ZrCrNbN3 in Imm2, at 16 GPa by DFT-PBE → density of states within about 0.2 eV of the Fermi energy 0.435 states/eV per atom, near-E_F spin polarization 16.80 %, largest local magnetic moment (spin contribution) 2.632 Bohr magnetons
FeB-type hafnium monosilicide, +2% uniaxial strain along [100] by rev-vdW-DF2 → density of states within about 0.2 eV of the Fermi energy 0.239 states/eV per atom, strain energy per atom 3.678 meV/atom, uniaxial stress (tension positive) 3.496 GPa
Ti in Fm-3m by DFT-r2SCAN → density of states within about 0.2 eV of the Fermi energy 1.507 states/eV per atom, mean magnitude of the group velocity on the Fermi surface 3.659 10⁵ m/s
MoAg in Cmmm, +2% biaxial strain in the (100) plane, other dimensions held by DFT-PBE → density of states within about 0.2 eV of the Fermi energy 0.756 states/eV per atom, mean magnitude of the group velocity on the Fermi surface 5.211 10⁵ m/s, strain energy per atom 12.32 meV/atom, mean in-plane stress σ_∥ (positive = tensile) 5.954 GPa
AlCo in R-3m by DFT-PBE → density of states within about 0.2 eV of the Fermi energy 0.888 states/eV per atom, mean magnitude of the group velocity on the Fermi surface 3.381 10⁵ m/s, near-E_F spin polarization -40.01 %, largest local magnetic moment (spin contribution) 0.766 Bohr magnetons
iron palladium (FePd) in R3̄m, -3% biaxial strain in the (0001) plane by DFT (LDA) → density of states within about 0.2 eV of the Fermi energy 0.785 states/eV per atom, mean magnitude of the group velocity on the Fermi surface 4.319 10⁵ m/s, near-E_F spin polarization -48.60 %, largest local magnetic moment (spin contribution) 2.693 Bohr magnetons [observed: unstrained FePd (P4/mmm): ordered moment = 2.9 μB (for Fe, neutron diffraction)]
Au₂C in P4₂/mnm by DFT-PBEsol → density of states within about 0.2 eV of the Fermi energy 0.745 states/eV per atom
rutile niobium dioxide, at 6 GPa by revTPSS → density of states within about 0.2 eV of the Fermi energy 0.477 states/eV per atom
RuRh in C2/m by SCAN → density of states within about 0.2 eV of the Fermi energy 1.074 states/eV per atom, mean magnitude of the group velocity on the Fermi surface 5.354 10⁵ m/s
Ga₃NPAs in Cm by DFT-PBEsol → density of states within about 0.2 eV of the Fermi energy 0.017 states/eV per atom
Nb₂Co₃Ag in R3̄m by optB88-vdW → density of states within about 0.2 eV of the Fermi energy 1.748 states/eV per atom, near-E_F spin polarization -20.47 %, largest local magnetic moment (spin contribution) 1.147 Bohr magnetons
CuAl in P3m1 by DFT-PBE → density of states within about 0.2 eV of the Fermi energy 0.293 states/eV per atom